DFT results

Crystal	Symmetry	Case	Method	Remark	Result
C₄H₅I₃O₃	P1̄, no. 2	at 6 GPa	r2SCAN+D3(BJ)-ATM+SOC	doubtful	reciprocal of the direction-averaged inverse hole effective mass 1.255 m₀
carbon diselenide (CSe₂)	P4₂/mnm, no. 136	at 1 GPa	DFT-LDA	doubtful	reciprocal of the direction-averaged inverse hole effective mass 0.633 m₀
indium pyrosilicate (In₂Si₂O₇)	Fd3̄m, no. 227	+2% biaxial strain in the (001) plane, other dimensions held	GAM	doubtful	reciprocal of the direction-averaged inverse hole effective mass 1.779 m₀
BaCuPS₄	I4̄, no. 82	-	r²SCAN	doubtful	reciprocal of the direction-averaged inverse hole effective mass 3.368 m₀
BeAs₂	C2/c, no. 15	-	GGA-PBEsol	doubtful: the gap is so narrow that the bands may be inverted	reciprocal of the direction-averaged inverse hole effective mass 0.151 m₀
In2ZrTiF10	C2/m	-	r²SCAN	doubtful	reciprocal of the direction-averaged inverse hole effective mass 1.005 m₀
In₃Ga₃AsN₅	Pm, no. 6	-	r2SCAN+D3(BJ)	-	reciprocal of the direction-averaged inverse hole effective mass 0.231 m₀
Ga4AlB3As8	Pmm2	-	TASK	-	reciprocal of the direction-averaged inverse hole effective mass 0.185 m₀
Mg₂ZnBN₃	P6₃/mmc, no. 194	-2.25% biaxial strain in the (0001) plane	GLLB-SC	-	reciprocal of the direction-averaged inverse hole effective mass 0.492 m₀
K2NiF4-type dibarium stannate	-	+1% uniaxial strain along [110]	GGA-PBEsol	-	reciprocal of the direction-averaged inverse hole effective mass 1.729 m₀; median of the optical transition energies 8.074 eV; strain energy per atom 0.657 meV/atom; σ_uniaxial (tensile > 0) 1.466 GPa
K₂SiAs₂	Ibam, no. 72	-	r²SCAN	-	reciprocal of the direction-averaged inverse hole effective mass 0.926 m₀; polycrystalline shear modulus in the Voigt-Reuss-Hill approximation 12.12 GPa; E_Hill 31.07 GPa; Poisson's ratio ν_H in the Hill approximation 0.282; polycrystalline longitudinal sound velocity 3.729 km/s
RbK₂Cu₃P₂	R3̄m, no. 166	-	GGA-PBEsol	-	reciprocal of the direction-averaged inverse hole effective mass 0.742 m₀; polycrystalline shear modulus in the Voigt-Reuss-Hill approximation 15.37 GPa; E_Hill 39.33 GPa; elastic stiffness coefficient c11 49.59 GPa; elastic stiffness coefficient c12 14.03 GPa